Simulation summary

Task: estimate the r2SCAN result for interstitial O near the interface of amorphous ZrO2 on amorphous Al2O3 (2.6 Å into the amorphous Al2O3 from interface 2, bonded to 2 Al + 1 O at charge +2, bonded to 3 Al at charge -2) (remark: one site in one model; a metastable level in HSE06; the defect moves or rebonds away from this site; its depth differs with its charge; the same calculation in HSE06 missed its lab check).
Answer: E(0/-1) − EV, with EV of amorphous ZrO2 1.18 eV

Q: What does RPBE give for niobium nitride (space group Fm-3m) ((111) equi-biaxial tensile straining with free Poisson relaxation perpendicular to the plane) (remark: not checked against measurements; in r2SCAN the structure is unstable, or nearly so, even before it's strained; earlier instabilities weren't tested)?
A: The ideal biaxial strength (first maximum of the true stress) is 33.5 GPa and the biaxial engineering strain at peak stress is 14 %.

Q: What does PBEsol ΔSCF on r²SCAN+rVV10 geometries give for a C atom (in C4H9S; bonded to 2 H and 2 C; 2.7 Å above the adsorbate-free surface's top heavy atom) of reacted BuSH (split into C4H9S (on Zr) and H (on O)) on bare (-111) surface of monoclinic ZrO2 (coverage = 0.75/nm2) (remark: not checked against measurements; other products may be lower)?
A: The core-level C 1s binding-energy shift (relative to C bonded to 2 H and 2 C in gaseous BuSH, 1.52 and 1.53 Å from its heavy neighbours) is -1.02 eV.

Task: estimate the r²SCAN+rVV10 result for a short-circuited ZrB2(0001)/Ga0.67Sc0.33N(0001)/ZrB2(0001) capacitor with a wurtzite film and B-terminated electrodes (8 cation layers thick, ordered alloy with zigzag minority-cation chains, AlB2-type ZrB2 strained to match the film, abrupt interfaces, single domain) (remark: not checked against measurements).
Answer: polarisation perpendicular to the film for its central atomic structure at E = 0, relative to the h-BN-like layered phase 119.0 μC cm⁻², electric displacement at the centre of the film 122.0 μC cm⁻², out-of-plane strain at the film center relative to bulk with the same in-plane lattice parameters 0.3 % and average out-of-plane polar cation–anion displacement in the bulk 0.58 Å

Q: What does rev-vdW-DF2 give for the band of the umbrella of CH3 bonded to O (mixed with the antisymmetric deformation of CH3 bonded to C; antisymmetric deformation of CH3 bonded to O; one mode per cell) at the reacting site after the step Si-H* + Hf(MeCp)2Me(OMe) → Si-Hf(MeCp)2(OMe)* + CH4 on Si(100)-(2×1) with the dangling bond of each dimer atom saturated by H (1.2 nm² surface cell) (remark: the product may have lower forms)?
A: The harmonic wavenumber is 1419 1/cm.

Q: What does HSE06 ΔSCF give for an O atom (bonded to 3 Al at 1.80 to 1.90 Å; 2.8 Å from the defect's centre; 1.0 Å into the amorphous Al2O3 from the interface) at an O vacancy with added F (charge +1; 0.9 Å into the amorphous Al2O3 from the interface) in a stack of amorphous Al2O3 on amorphous InGaZnO4 (remark: atoms' shifts narrowly missed their lab check; one small model of the interface; includes a wider rearrangement of the stack; atoms move off their sites)?
A: The ΔEB(O 1s) relative to the same atom in the defect-free system is 1.68 eV.

Task: estimate the binary-encounter-Bethe (BEB) theory on Hartree-Fock orbitals with an ωB97M-V threshold result for gaseous NbCl5(py) (name: pentachloro(pyridine)niobium) (remark: not checked against measurements).
Answer: total electron-impact ionization cross section at 12 eV 0.327 Å², total electron-impact ionization cross section at 15 eV 3.21 Å², total electron-impact ionization cross section at 20 eV 10.0 Å², total electron-impact ionization cross section at 30 eV 19.7 Å², total electron-impact ionization cross section at 50 eV 27.9 Å² and total electron-impact ionization cross section at 70 eV 29.7 Å²

Task: estimate the r2SCAN result for an O atom (neighbours Ga at 1.80 Å (which has 4 O), Ga at 1.80 Å (4 O); 2.58 Å from the defect) at an O vacancy with one H 2.9 Å away (charge -1; as H on metal; the missing O was bonded to 3 Ga; the metals nearest to the vacant site are Ga at 1.5 Å, Ga at 1.6 Å, Ga at 2.1 Å, Ga at 3.1 Å and Ga at 3.5 Å) in amorphous gallium-zinc oxide (5:1 Ga:Zn) (remark: such values missed their lab check; a learned potential made the glass; metals trap two of the electrons).
Answer: oxygen-17 quadrupolar coupling C_Q -6.75 MHz and η (EFG) 0.09

Q: What does ωB97M-V/SMD//B3LYP-D4 give for the breaking of the Sc-N bond in a cluster model of ScN, ScF2(H2O)-NHSc(OH)2(H2O), on reaction with HF in the aqueous phase (3 extra explicit H2O, [etchant] = 1 M, incoming ligand coordinates to the metal first) (remark: this method missed its lab check; the metal has fewer neighbors than in many solids, so may react far more easily than its film; the metal may hold too few waters; ωB97M-V's barriers on metals are below measured ones; forms with a further bridge, which can be much lower, were left out)?
A: The ΔG‡(25 °C, largest rise from reactants or any earlier minimum) is 54.5 kJ/mol and the common logarithm of the transition-state theory (TST) rate per bond per second in 1 molar etchant at 25 °C is 3.3.

Task: estimate the rev-vdW-DF2//r²SCAN+rVV10 result for the etch step (*O)2SiF2 + HF(g) → (*O)SiF3 + *OH (HF breaking the Si-O back bond, with a neighbouring group of the surface as the proton's relay) on amorphous SiO2 surface bearing 4.1 OH per square nanometre (Si site, starting bonds (Å): F 1.58, F 1.58, O 1.59, O 1.61, cell 1.45 nm²) (remark: not checked against measurements; one patch of a glass that a learned potential made; one site of one small amorphous model; the surface is metastable, as it has a lower form).
Answer: reaction energy referenced to the separated reactants -0.31 eV and energy change of reaction from isolated reactants to product, best site found -0.55 eV

Task: estimate the r2SCAN result for an O atom (bonded to 1 In and 2 Ga; to 2 In and 2 Ga without the defect; 2.82 Å from the defect) at an O vacancy holding two H (charge +2; as one H on metal and a hydroxyl; the missing O was bonded to 1 In and 2 Ga; nearest metals Ga at 1.8 Å, In at 2.2 Å, Ga at 2.5 Å, Ga at 3.4 Å and Ga at 3.8 Å) in In-Ga-Zn oxide (amorphous, 2:3:1 metal atomic ratio) (remark: not checked against measurements; a learned potential made the glass; without the cell's charged background, about 0.2 eV higher per unit of positive charge; with the core hole its sign may differ).
Answer: O 1s XPS binding energy shift (initial-state approximation) referenced to the mean of all O sites in the defect-free film -0.28 eV and initial-state O 1s core-level binding energy shift relative to the same atom in the defect-free structure -0.14 eV

Q: What does ωB97X-D3(BJ) give for gaseous Rh(OH)2Cl?
A: The electric dipole magnitude is 1.31 D.